Simulation summary

## TlLaCu6Al8O24 [Pm-3]
r2SCAN meta-GGA results
average volume per atom: 9.1 Å³ per atom